TiVMo6 (P4/mmm), W substituting for V, 1 in 4; PET-MAD-S 1.6 (machine-learned potential); substitution energy 0.29 eV